NbTi2O6 (space group P42/mnm), start: PBEsol by G₀W₀@PBEsol => quasiparticle residue ZF at the Fermi surface in G₀W₀ starting from PBEsol 0.549, Fermi-level band narrowing in one-shot GW starting from PBEsol 6 %, G0W0 occupied bandwidth (PBEsol starting point) 0.24 eV
Cu2TiAl (space group Fm-3m), start: PBEsol by G₀W₀@PBEsol => quasiparticle residue ZF at the Fermi surface in G₀W₀ starting from PBEsol 0.65, Fermi-level band narrowing in one-shot GW starting from PBEsol -9 %, G0W0 occupied bandwidth (PBEsol starting point) 10.16 eV